double perovskite tricalcium tungstate by DD-r2SCANH → computed E$_{g}$ (direct) 5.905 eV
rhombohedral Zn$_{3}$Cd$_{2}$Se$_{3}$Te$_{2}$ [R3m, #160], under biaxial strain of +1% in the (11$\bar{2}$0) plane by r2SCAN (remark: without LO-TO splitting) → highest phonon wavenumber at q = 0 (without LO–TO splitting) 226 1/cm
ZrSi2-type hafnium digermanide, under biaxial strain of +0.75% in the (001) plane by r2SCAN → N(E) within ~0.2 eV of E$_{F}$ 0.275 states/eV per atom, strain energy per atom 1.289 meV atom⁻¹, average in-plane stress (tensile positive) 1.517 GPa
Heusler GaCo$_{2}$Hf by TPSS → N(E) within ~0.2 eV of E$_{F}$ 0.349 states/eV per atom, average Fermi velocity 3.815 10⁵ m/s, near-E$_{F}$ spin polarization 92.54 %, highest spin moment of any atom 0.605 Bohr magnetons
tetragonal SnZnCdSe$_{4}$ [I$\bar{4}$, #82] by r2SCAN+D3(BJ) → volume per atom 26.8 Å^3/atom
Cs4TlF5 [I4] by HSE06 (remark: doubtful: it includes the strain energy of another functional's geometry) → formation energy from the elements -2.50 eV per atom
orthorhombic IrY$_{2}$Si [Amm2, #38], uniaxial [001] strain of +2% by PET-OMat-S (machine-learned potential) → volume per atom 22.2 Å^3/atom
trigonal Zn$_{5}$MgS$_{4}$Se$_{2}$ [P3m1, #156], +2% equibiaxial strain in (0001), other strain components zero by DD-PBE0 → computed E$_{g}$ (direct) 2.844 eV
Zr4Hf4SiGe3 [I4mm] by PET-MAD-S 1.6 (machine-learned potential) → formation energy from the elements -0.68 eV per atom
LaZr2Ga2 [I4/mmm] by PET-OMat-S (machine-learned potential) (remark: without LO-TO splitting) → highest phonon wavenumber at q = 0 (without LO–TO splitting) 210 1/cm
tetragonal ZnAgNO$_{4}$ [I$\bar{4}$, #82] by HSE06 → electron band mass 0.43 m0
tetragonal cadmium telluride (CdTe) [P4$_{2}$/mnm, #136] by r2SCAN+D3(BJ)-ATM+SOC → computed band-gap energy 1.04 eV [measured: CdTe (zincblende, F-43m): band gap 1.43 eV (298 K)]
trigonal RuMn$_{2}$C$_{6}$P$_{6}$ [P$\bar{3}$1m, #162] by HSE06 (remark: not the ground state) → c$_{44}$ 6.28 GPa, highest spin moment of any atom 4.499 Bohr magnetons, ν$_{H}$ 0.368, longitudinal wave speed c$_{L}$ in a polycrystal 3.499 km/s, transverse acoustic velocity v$_{T}$ in polycrystalline form 1.601 km/s, elastic Debye temperature θ$_{D}$ 195.3 K
tetragonal AlNi$_{4}$Co$_{2}$Ge$_{5}$ [I4/mmm, #139] by r2SCAN → formation energy from the elements -0.05 eV per atom
Sb2SSeTe [P2_1/m, No. 11], +3% (010) biaxial strain by HSEsol → computed band-gap energy 0.67 eV
rhombohedral Al$_{3}$B$_{2}$As$_{5}$ [R3m, #160], under biaxial strain of +2.4% in the (10$\bar{1}$0) plane by HSE06 → volume per atom 19.8 Å^3/atom
orthorhombic Y$_{3}$MgO [Pmmm, #47] by PBEsol → bulk modulus 62 GPa
trigonal LaKGeF$_{6}$ [P3, #143] by HSE06 → computed E$_{g}$ (direct) 6.782 eV, hole effective mass (harmonic mean over directions) 2.924 m0, modulus of rigidity (Hill average) 21.17 GPa, Hill-averaged Young's modulus 53.40 GPa, c$_{11}$ 62.26 GPa, c$_{12}$ 21.17 GPa
monoclinic SnCdCu$_{2}$STe$_{3}$ [Cm, #8] by PBEsol → formation energy from the elements -0.22 eV per atom
hexagonal AlTiC$_{2}$ [P$\bar{6}$m2, #187] by PBEsol → formation energy from the elements 0.01 eV per atom
rhombohedral Mo$_{4}$Cr [R$\bar{3}$m, #166] by HSE06 → c$_{33}$ 436.1 GPa, c$_{44}$ 156.2 GPa, ν$_{H}$ 0.292, longitudinal wave speed c$_{L}$ in a polycrystal 6.864 km/s, transverse acoustic velocity v$_{T}$ in polycrystalline form 3.718 km/s, elastic Debye temperature θ$_{D}$ 504.9 K
tetragonal TiGe$_{3}$ [I4/mmm, #139] by PET-OMAD-S (machine-learned potential) → lowest optical phonon frequency at Γ (imaginary shown as negative) 47.65 1/cm
tetragonal Zr$_{3}$La [P4/mmm, #123] by r2SCAN (remark: doubtful) → Drude plasma frequency for light polarized in the basal plane 4.856 eV
Ti3As4 [I-43d] by HSE06 → formation energy from the elements -0.69 eV per atom